First-principles data

LDA predicts that monoclinic ZrO₂ (space group P21/c) with cerium at a cation fraction of 12.5% filling one adjacent cation plane after another, the planes being normal to the polar phase's a axis (relaxed lattice, Zr₂₈Ce₄O₆₄ simulation cell) (remark: not checked against measurements) has an E − E_Pca2_1 of -21.3 meV per formula unit.

r2SCAN+rVV10 predicts that antipolar orthorhombic (Pbca) HfO2 with Nd on 6.25% of the cation sites and compensating vacancies on 1.56% of the O sites (stress-free, one quasi-random Hf30Nd2O63 cell) (remark: not checked against measurements) has an E − E_Pca2_1 of -12.7 meV per formula unit.

r2SCAN+rVV10 predicts that monoclinic HfO₂ (P21/c) alloyed with La and Ta at 6.25% and 6.25% of the metal sites, respectively (fully relaxed, single Hf₂₈La₂Ta₂O₆₄ SQS) (remark: not checked against measurements) has an E − E_Pca2_1 of -23.7 meV per formula unit.

LDA gives P42/nmc-phase HfO₂ whose cation sites are 6.25% Ca and whose O sites are 3.12% vacant, the vacancies compensating the dopant (fully relaxed, single Hf₃₀Ca₂O₆₂ SQS) (remark: the same calculation in r2SCAN+rVV10 missed its lab check; the tetragonal cell is distorted, and is tetragonal only on average) an E − E_Pca2_1 of -16.2 meV per formula unit.

PBEsol gives Lu/Ta co-doped tetragonal ZrO₂ (P42/nmc) with 6.25% Lu and 6.25% Ta on the cation sites (fully relaxed, single Zr₂₈Lu₂Ta₂O₆₄ SQS) (remark: the same calculation in r2SCAN+rVV10 missed its lab check) an E − E_Pca2_1 of 24.5 meV per formula unit.

PBEsol predicts that V-doped monoclinic ZrO₂ (P21/c) with 12.5% of cation sites doped and charge-compensating cation vacancies on 3.12% of cation sites (fully relaxed, single Zr₂₇V₄O₆₄ SQS) (remark: not checked against measurements) has an E − E_Pca2_1 of -53.4 meV per formula unit.

PBEsol predicts that P42/nmc-phase Hf₀.₅Zr₀.₅O₂ whose cation sites are 6.25% Yb and whose O sites are 1.56% vacant, the vacancies compensating the dopant (fully relaxed, single Hf₁₅Zr₁₅Yb₂O₆₃ SQS) (remark: the same calculation in r2SCAN+rVV10 missed its lab check) has an E − E_Pca2_1 of 20.5 meV per formula unit.

r²SCAN gives antipolar ZrO₂ (orthorhombic, Pbca, No. 61) with site occupancies of 6.25% Y (cation) and 3.12% F (anion) (fully relaxed, single Zr₃₀Y₂O₆₂F₂ SQS) (remark: not checked against measurements) an E − E_Pca2_1 of -7.6 meV per formula unit.

r2SCAN+rVV10 predicts that HfO₂ in the tetragonal P42/nmc phase with 50% zirconium substitution on the cation sublattice (fully relaxed, single Hf₁₆Zr₁₆O₆₄ SQS) (remark: this method missed its lab check) has an E − E_Pca2_1 of 53.8 meV per formula unit.

LDA gives tetragonal HfO₂ in P42/nmc with Sc at 6.25% of the cation sites, compensating O vacancies at 1.56% and non-compensating O vacancies at 3.12% of the O sites (fully relaxed, single Hf₃₀Sc₂O₆₁ SQS) (remark: the same calculation in r2SCAN+rVV10 missed its lab check; the tetragonal cell is distorted, and is tetragonal only on average) an E − E_Pca2_1 of 28.2 meV per formula unit.

r2SCAN+rVV10 gives monoclinic (P21/c) HfO2 with Gd on 6.25% of the cation sites and compensating vacancies on 1.56% of the O sites (stress-free, one quasi-random Hf30Gd2O63 cell) (remark: not checked against measurements) an E − E_Pca2_1 of -29.7 meV per formula unit.

LDA predicts that P42/nmc-phase Hf₀.₅Zr₀.₅O₂ whose cation sites are 18.8% Fe and whose O sites are 4.69% vacant, the vacancies compensating the dopant (fully relaxed, single Hf₁₃Zr₁₃Fe₆O₆₁ SQS) (remark: the same calculation in r2SCAN+rVV10 missed its lab check; the tetragonal cell is distorted, and is tetragonal only on average) has an E − E_Pca2_1 of -27.0 meV per formula unit.

HSE06 on r2SCAN+rVV10 geometries gives (In, Ta):HfO₂, antipolar orthorhombic Pbca, In/(all cations) = 6.25%, Ta/(all cations) = 6.25% (fully relaxed, single Hf₂₈In₂Ta₂O₆₄ SQS) (remark: not checked against measurements) an E − E_Pca2_1 of -10.6 meV per formula unit.

PBEsol gives P42/nmc-phase Hf₀.₅Zr₀.₅O₂ whose cation sites are 6.25% Er and whose O sites are 1.56% vacant, the vacancies compensating the dopant (fully relaxed, single Hf₁₅Zr₁₅Er₂O₆₃ SQS) (remark: the same calculation in r2SCAN+rVV10 missed its lab check) an E − E_Pca2_1 of 18.9 meV per formula unit.

PBEsol gives non-polar orthorhombic (Pbcn) HfO2 with Al on 12.5% of the cation sites and compensating vacancies on 3.12% of the O sites, with the dopants filling adjacent cation planes in turn, normal to the polar phase's b axis (relaxed lattice, Hf₂₈Al₄O₆₂ simulation cell) (remark: not checked against measurements) an E − E_Pca2_1 of 61.1 meV per formula unit.

LDA gives the nonpolar Pbcn phase of HfO₂ with 3.12% cation-site V and 1.56% anion-site N substitution (fully relaxed, single Hf₃₁VO₆₃N SQS) (remark: not checked against measurements) an E − E_Pca2_1 of 107.7 meV per formula unit.